When the (112) surface of MgNiAs in Pnma (no spin) is calculated with r2SCAN, the E_surf is 0.94 J m⁻².
When the (21-30) surface of AgAlO2 in P63/mmc is calculated with r2SCAN, the E_surf is 1.30 J m⁻².
We ran r²SCAN+U on A-site-ordered perovskite Fe4Cu3NdO12 and found that its shear modulus μ is 104 GPa and its modulus of elasticity in tension is 268 GPa.
We ran r2SCAN on BeP2O6 (beryllium metaphosphate) in I-42d, No. 122 and found that its magnetic moment is 0.00 μB per atom.
We ran r2SCAN on HgAg5Ti in P4/nmm, No. 129 and found that its average volume per atom is 17.7 Å³/atom.
We ran r²SCAN+rVV10 on Rh2Mg3Sb4 in P-3m1, No. 164 and found that its enthalpy of formation is -0.45 eV per atom.
We ran r²SCAN+rVV10 on BiCo3 in P-1, No. 2 and found that its theoretical density is 9.66 g/cc, its ΔE vs. competing phases is 42 meV/atom, its cohesive energy is 4.34 eV per atom and its D(EF) is 0.53 per eV per atom.
We ran DD-r²SCANH with spin-orbit coupling on needle-like strontium hafnium selenide and found that its Eg^dir − Eg (DD-r2SCANH) is 0.00 eV.
When SnZnAg2S3 in P21, No. 4 is calculated with r²SCAN+rVV10, the average volume per atom is 21.0 Å³/atom.
When Fe2O3 (ferric oxide) in P-6m2, No. 187 is calculated with HSE06, the magnetic moment is 0.00 μB per atom. In the lab, Fe2O3 (γ (maghemite), cubic) shows a saturation moment per atom of 0.48 μB.
We ran r²SCAN+rVV10 on SnZrHfO6 in P21/c, No. 14 and found that its enthalpy of formation is -3.15 eV per atom.
We ran r²SCANh on Rb3Cu2O5 in Cmcm and found that its theoretical smallest direct band-gap energy Eg,dir is 2.26 eV, its theoretical density is 3.58 g/cc and its ΔE vs. competing phases is 136 meV/atom.
When LuFe2SiC in Cmcm is calculated with r2SCAN, the enthalpy of formation is -0.45 eV per atom.
When ZrY4Si in C2/m, No. 12 is calculated with r2SCAN, the enthalpy of formation is -0.31 eV per atom.
When the (11-24) surface of MgVMo3N6 in P6322 is calculated with PBEsol, the workfunction is 3.99 eV.
When Ru34SiO2 in P-3m1, No. 164 is calculated with r2SCAN, the average volume per atom is 13.4 Å³/atom.